Computed values

Formula & System & Theory & Remark & Result \\
\hline
reaction SiH$_2$(GeH$_3$)-GeH$_3$ + HF + CH3COOH (aq, Si-Ge cleavage, SiGe cluster model) & 3 further explicit waters, etchant at 1 mol/L, its parts already together, associative path & PBE0-D3(BJ)/SMD//B3LYP-D4 & this method missed its lab check; ωB97M-V's barriers for Ge and SiGe are far above those from measured etch rates & Gibbs free energy of activation ΔG‡ at 25 °C for the greatest climb from the reactants or any previously reached minimum 98.9 kJ mol⁻¹; log10 of the pseudo-first-order Eyring rate constant per bond in s⁻¹ at 25 °C and 1 mol/L preassociated etchant -4.5 \\
aqueous cleavage of the Ge-H bond of GeH(GeH3)2-H (a cluster model of germanium) by HF with H3O⁺ & 3 further explicit waters, etchant at 1 mol/L, its parts already together, direct path with no adduct & PBE0-D3(BJ)/SMD//B3LYP-D4 & this method missed its lab check; ωB97M-V's barriers for Ge and SiGe are far above those from measured etch rates & Gibbs free energy of activation ΔG‡ at 25 °C for the greatest climb from the reactants or any previously reached minimum 130.1 kJ mol⁻¹; log10 of the pseudo-first-order Eyring rate constant per bond in s⁻¹ at 25 °C and 1 mol/L preassociated etchant -10.0 \\
wet-chemical step in which aqueous HF$_2$⁻ breaks the Si-Br bond on post-halogen-etch silicon (modeled as the cluster Si(SiH$_3$)$_3$-Br) & 3 further explicit waters, etchant at 1 mol/L, associative path & r²SCAN-D4/SMD//B3LYP-D4 & this method missed its lab check; rough, as its top isn't a saddle & Gibbs free energy of activation ΔG‡ at 25 °C for the greatest climb from the reactants or any previously reached minimum 53.4 kJ mol⁻¹; log10 of the Eyring rate constant per bond (s⁻¹) at 25 °C and 1 M etchant 3.4 \\
the aqueous cleavage of the In-O bond of InF2(H2O)-OIn(OH)2(H2O) (a cluster model of In2O3) by HF2⁻ & 3 further explicit waters, etchant at 1 mol/L, an alternative to the lowest path found, a path on which the metal first binds the new group & ωB97M-V/C-PCM//B3LYP-D4 & this method missed its lab check; the metal has fewer neighbors than in many solids, so may react far more easily than its film; the metal may hold too few waters; ωB97M-V's barriers on metals are below measured ones; forms with a further bridge, which can be much lower, were left out & Gibbs free energy of activation ΔG‡ at 25 °C for the greatest climb from the reactants or any previously reached minimum 62.4 kJ mol⁻¹ \\
aqueous-phase scission of the silicon–tin bond in SiH$_2$(OH)-SnH$_3$ (a molecular model for SiGeSn) by the HF$_2$⁻ ion & 3 further explicit waters, etchant at 1 mol/L, direct path with no adduct & ωB97M-V/SMD//B3LYP-D4 & this method missed its lab check & Gibbs free energy of activation ΔG‡ at 25 °C for the greatest climb from the reactants or any previously reached minimum 57.5 kJ mol⁻¹; log10 of the Eyring rate constant per bond (s⁻¹) at 25 °C and 1 M etchant 2.7; decimal logarithm of the second-order Eyring rate coefficient per bond in dm³ mol⁻¹ s⁻¹ at 25 °C and infinite dilution 2.7 \\
aqueous cleavage of the Si-Cl bond of Si(OSiH3)2(OH)-Cl (a cluster model of SiO2 with leftover Cl) by HF & 3 further explicit waters, etchant at 1 mol/L, an alternative to the lowest path found, direct path with no adduct & ωB97M-V/C-PCM//B3LYP-D4 & this method missed its lab check & Gibbs free energy of activation ΔG‡ at 25 °C for the greatest climb from the reactants or any previously reached minimum 54.2 kJ mol⁻¹ \\
Si–H oxidation in Si(GeH$_3$)F$_2$–H (SiGe cluster model) by H$_2$O$_2$(aq) & 3 further explicit waters, etchant at 1 mol/L, multistep oxidation & ωB97M-V/SMD//B3LYP-D4 & this method missed its lab check; probably too high, as this functional overestimates saddles with a long O-O bond & Gibbs free energy of activation ΔG‡ at 25 °C for the greatest climb from the reactants or any previously reached minimum 95.7 kJ mol⁻¹; log10 of the Eyring rate constant per bond (s⁻¹) at 25 °C and 1 M etchant -4.0; decimal logarithm of the second-order Eyring rate coefficient per bond in dm³ mol⁻¹ s⁻¹ at 25 °C and infinite dilution -4.0 \\
the aqueous cleavage of the Zr-O bond of Zr(OH)3-OZr(OH)3 (a cluster model of ZrO2) by acid hydrolysis with H3O⁺ & 3 further explicit waters, etchant at 1 mol/L, hydrolysis & LC-ωPBE-D3(BJ)/SMD//B3LYP-D4 & this method missed its lab check; the metal has fewer neighbors than in many solids, so may react far more easily than its film; the metal may hold too few waters; ωB97M-V's barriers on metals are below measured ones; forms with a further bridge, which can be much lower, were left out & Gibbs free energy of activation ΔG‡ at 25 °C for the greatest climb from the reactants or any previously reached minimum 57.5 kJ mol⁻¹; log10 of the Eyring rate constant per bond (s⁻¹) at 25 °C and 1 M etchant 2.7 \\
aqueous cleavage of the Sn-O bond of Sn(OH)3-OZn(OH)(H2O)2 (a cluster model of an oxide of In, Ga, Zn or Sn, such as IGZO or ITO) by water & 3 further explicit waters, in pure water, hydrolysis & r²SCAN-D4/SMD//B3LYP-D4 & this method missed its lab check; the metal has fewer neighbors than in many solids, so may react far more easily than its film; the metal may hold too few waters; ωB97M-V's barriers on metals are below measured ones; forms with a further bridge, which can be much lower, were left out & Gibbs free energy of activation ΔG‡ at 25 °C for the greatest climb from the reactants or any previously reached minimum 53.6 kJ mol⁻¹; lg(k/s⁻¹) per bond from Eyring theory in pure H2O at 25 °C 3.4 \\
the aqueous cleavage of the Si-N bond of Si(NH2)3-NH2 (a cluster model of silicon nitride) by NH2OH (by its O) & 3 further explicit waters, etchant at 1 mol/L, an alternative to the lowest path found, associative path & DLPNO-CCSD(T)/CBS//B3LYP-D4 plus ωB97M-V/SMD solvation & this method missed its lab check; ωB97M-V's Si-N barriers are far below those from measured etch rates & Gibbs free energy of activation ΔG‡ at 25 °C for the greatest climb from the reactants or any previously reached minimum 73.3 kJ mol⁻¹ \\
aqueous cleavage of the Si-H bond of Si-H at a corner of a ten-atom cage cut from silicon and capped with H, as on a (111) face (a cluster model of silicon) by HF & 3 further explicit waters, etchant at 1 mol/L, direct path with no adduct & PBE0-D3(BJ)/SMD//B3LYP-D4 & this method missed its lab check & Gibbs free energy of activation ΔG‡ at 25 °C for the greatest climb from the reactants or any previously reached minimum 119.7 kJ mol⁻¹; log10 of the Eyring rate constant per bond (s⁻¹) at 25 °C and 1 M etchant -8.2 \\
the aqueous oxidation of the Si-Si bond of SiH2(OH)-SiH2SiH3 (a cluster model of silicon) by H2O2 & 3 further explicit waters, etchant at 1 mol/L, multistep oxidation & ωB97M-V/SMD//B3LYP-D4 & this method missed its lab check & Gibbs free energy of activation ΔG‡ at 25 °C for the greatest climb from the reactants or any previously reached minimum 107.3 kJ mol⁻¹; log10 of the Eyring rate constant per bond (s⁻¹) at 25 °C and 1 M etchant -6.0; decimal logarithm of the second-order Eyring rate coefficient per bond in dm³ mol⁻¹ s⁻¹ at 25 °C and infinite dilution -6.0 \\
Si-N bond scission by aqueous HF in SiH(OH)$_2$-NHSiH$_3$ (a model cluster for Si3N4) & 3 further explicit waters, etchant at 1 mol/L, an alternative to the lowest path found, associative path & ωB97M-V/SMD//B3LYP-D4 & this method missed its lab check; ωB97M-V's Si-N barriers are far below those from measured etch rates & Gibbs free energy of activation ΔG‡ at 25 °C for the greatest climb from the reactants or any previously reached minimum 60.3 kJ mol⁻¹ \\
hydrolysis of Si(GeH$_3$)(OH)$_2$–GeH$_3$ (a cluster mimicking SiGe) at the Si–Ge bond promoted by NH$_3$(aq) & 3 further explicit waters, etchant at 1 mol/L, associative path & ωB97M-V/C-PCM//B3LYP-D4 & this method missed its lab check; ωB97M-V's barriers for Ge and SiGe are far above those from measured etch rates & Gibbs free energy of activation ΔG‡ at 25 °C for the greatest climb from the reactants or any previously reached minimum 59.2 kJ mol⁻¹; log10 of the Eyring rate constant per bond (s⁻¹) at 25 °C and 1 M etchant 2.4 \\
the aqueous cleavage of the Si-Si bond of SiH(SiH3)2-SiH3 (a cluster model of silicon) by HF with acetic acid & 3 further explicit waters, etchant at 1 mol/L, its parts already together, associative path & ωB97M-V/C-PCM//B3LYP-D4 & this method missed its lab check & Gibbs free energy of activation ΔG‡ at 25 °C for the greatest climb from the reactants or any previously reached minimum 136.3 kJ mol⁻¹; log10 of the pseudo-first-order Eyring rate constant per bond in s⁻¹ at 25 °C and 1 mol/L preassociated etchant -11.1 \\
aqueous cleavage of the Si-N bond of Si(NH2)3-NHSiH3 (a cluster model of silicon nitride) by NH2OH (by its O) & 3 further explicit waters, etchant at 1 mol/L, associative path & r²SCAN-D4/SMD//B3LYP-D4 & this method missed its lab check; ωB97M-V's Si-N barriers are far below those from measured etch rates & Gibbs free energy of activation ΔG‡ at 25 °C for the greatest climb from the reactants or any previously reached minimum 57.5 kJ mol⁻¹; log10 of the Eyring rate constant per bond (s⁻¹) at 25 °C and 1 M etchant 2.7 \\
aqueous cleavage of the Si-N bond of Si(OPO(OH)2)(OH)2-NHSiH3 (a cluster model of nitride in phosphoric acid) by F⁻ & 3 further explicit waters, etchant at 1 mol/L, associative path & PBE0-D3(BJ)/SMD//B3LYP-D4 & this method missed its lab check; ωB97M-V's Si-N barriers are far below those from measured etch rates & Gibbs free energy of activation ΔG‡ at 25 °C for the greatest climb from the reactants or any previously reached minimum 36.3 kJ mol⁻¹; log10 of the Eyring rate constant per bond (s⁻¹) at 25 °C and 1 M etchant 6.4 \\
Si-N bond-breaking reaction in wet etching of silicon nitride by aqueous HF plus H$_3$O⁺ (cluster model Si(OH)$_3$-NHSiH$_3$) & 3 further explicit waters, etchant at 1 mol/L, its parts already together, associative path & r²SCAN-D4/SMD//B3LYP-D4 & this method missed its lab check; ωB97M-V's Si-N barriers are far below those from measured etch rates & Gibbs free energy of activation ΔG‡ at 25 °C for the greatest climb from the reactants or any previously reached minimum 27.3 kJ mol⁻¹; log10 of the pseudo-first-order Eyring rate constant per bond in s⁻¹ at 25 °C and 1 mol/L preassociated etchant 8.0 \\
cleavage of the Ge–Te bond by HBr in water for the GeH$_2$(OH)-TeGeH$_3$ cluster model of GeTe & 3 further explicit waters, etchant at 1 mol/L, its parts already together, direct path with no adduct & ωB97M-V/SMD//B3LYP-D4 & this method missed its lab check; the vibrations don't confirm a saddle & Gibbs free energy of activation ΔG‡ at 25 °C for the greatest climb from the reactants or any previously reached minimum 62.2 kJ mol⁻¹; log10 of the pseudo-first-order Eyring rate constant per bond in s⁻¹ at 25 °C and 1 mol/L preassociated etchant 1.9 \\
the aqueous cleavage of the Si-O bond of Si(OH)3-OSi(OH)3 (a cluster model of SiO2) by HCl & 3 further explicit waters, etchant at 1 mol/L, its parts already together, an alternative to the lowest path found, direct path with no adduct & ωB97M-V/C-PCM//B3LYP-D4 & this method missed its lab check & Gibbs free energy of activation ΔG‡ at 25 °C for the greatest climb from the reactants or any previously reached minimum 85.8 kJ mol⁻¹ \\
F⁻-induced Si–O bond scission in Si(CH$_3$)$_3$–OSiH$_3$ (low-k SiCOH cluster model) in aqueous solution & 3 further explicit waters, etchant at 1 mol/L, associative path & DLPNO-CCSD(T)/CBS//B3LYP-D4 plus ωB97M-V/SMD solvation & this method missed its lab check & Gibbs free energy of activation ΔG‡ at 25 °C for the greatest climb from the reactants or any previously reached minimum 93.5 kJ mol⁻¹; log10 of the Eyring rate constant per bond (s⁻¹) at 25 °C and 1 M etchant -3.6 \\
aqueous-phase attack of the HF$_2$⁻ ion that cleaves the Si–N bond of Si(NH$_2$)(OH)$_2$-NHSiH$_3$ (a cluster representing silicon nitride) & 3 further explicit waters, etchant at 1 mol/L, associative path & LC-ωPBE-D3(BJ)/SMD//B3LYP-D4 & this method missed its lab check; probably overstates the barrier, as another protonated group would leave first; ωB97M-V's Si-N barriers are far below those from measured etch rates & Gibbs free energy of activation ΔG‡ at 25 °C for the greatest climb from the reactants or any previously reached minimum 57.9 kJ mol⁻¹; log10 of the Eyring rate constant per bond (s⁻¹) at 25 °C and 1 M etchant 2.6 \\
the aqueous cleavage of the Si-N bond of Si(NHSiH3)(OH)2-NHSiH3 (a cluster model of silicon nitride) by acid hydrolysis with H3O⁺ & 3 further explicit waters, etchant at 1 mol/L, an alternative to the lowest path found, associative path & PBE0-D3(BJ)/SMD//B3LYP-D4 & this method missed its lab check; ωB97M-V's Si-N barriers are far below those from measured etch rates & Gibbs free energy of activation ΔG‡ at 25 °C for the greatest climb from the reactants or any previously reached minimum 48.6 kJ mol⁻¹ \\